DFT results

triclinic CaMg5W2O12 in P-1 by r2SCAN meta-GGA (remark: doubtful) -> mean electron effective mass 1.92 m_e
monoclinic In3Al2GaN6 in Cm by DFT (PBE) -> mean electron effective mass 0.14 m_e
orthorhombic SiGeO4 in C2221 by r2SCAN meta-GGA -> mean electron effective mass 0.51 m_e
cubic KNaSbNbO6 in F-43m by DFT (PBE) -> mean electron effective mass 0.35 m_e
Al2Ga4Se3S3 in Cm by r²SCAN+D3(BJ) (remark: doubtful) -> mean electron effective mass 0.46 m_e
monoclinic YScTa2O8 in P2 by DFT-LDA -> mean electron effective mass 1.79 m_e
monoclinic W2Se3S in Cm by r2SCAN meta-GGA -> mean electron effective mass 0.55 m_e
SnSiO4 in C2 by DFT (PBEsol) -> mean electron effective mass 0.62 m_e